Calculated properties

Compound & Symmetry & System & Theory & Remark & Result \\
\hline
monoclinic HfO2 & P2_1/c & molybdenum in an interstitial position, charge -1, spin 1/2, about C1 symmetry, nucleus: Mo with 5 O at 2.12 to 2.36 Å and 3 Hf at 2.53 to 2.82 Å, part of the defect and with the most spin & hybrid DFT (HSE06) & - & Voronoi spin population of the atom 0.908 electrons; net s-electron spin within the atom's projector augmented-wave sphere 0.005 electrons; N_p↑ − N_p↓ in the atom's PAW sphere -0.002 electrons; d-orbital spin population in the atom's PAW sphere 0.762 electrons \\
diamond cubic Si & Fd-3m & interstitial As, charge 0, spin 1/2, about Cs symmetry, nucleus: Si with 4 Si at 2.32 to 2.36 Å, 4.72 Å from the atom with the most spin, mean of 2 alike & r2SCAN on HSE06 geometries & - & Voronoi spin population of the atom 0.039 electrons \\
alpha-quartz SiO2 & P3_221 & fluorine incorporated on the oxygen sublattice paired with arsenic incorporated on the silicon sublattice, charge +1, spin 1/2, about C1 symmetry, nucleus: Si with 4 O at 1.59 to 1.67 Å, 3.02 Å from the atom with the most spin & r2SCAN on HSE06 geometries & this charge is never the stable one & Voronoi spin population of the atom 0.000 electrons \\
β-Si3N4 & - & oxygen in an interstitial position paired with oxygen incorporated on the nitrogen sublattice, charge 0, spin 1/2, on the N site with 3 Si at a mean 1.73 Å, about Cs symmetry, nucleus: Si with 4 N at 1.71 to 1.77 Å, 2.92 Å from the atom with the most spin, mean of 2 alike & DD-PBE0 on HSE06 geometries & - & Voronoi spin population of the atom 0.001 electrons \\
4H-SiC & P63mc & O on C's site next to O on C's site, 4H polytype, charge +1, spin 1/2, on the hexagonal site of C and the hexagonal site of C, about C1 symmetry, nucleus: C with 4 Si at 1.87 to 1.89 Å, 1.87 Å from the atom with the most spin & r2SCAN on HSE06 geometries & this charge is never the stable one & Voronoi spin population of the atom 0.064 electrons \\
zinc-blende SiGe & - & copper incorporated on the silicon sublattice, an ordered alloy, charge -2, spin 1/2, about Cs symmetry, nucleus: Ge with 4 Si at 2.40 to 2.41 Å, 3.99 Å from the atom with the most spin, mean of 2 alike & DD-PBE0 on HSE06 geometries & - & Voronoi spin population of the atom 0.025 electrons \\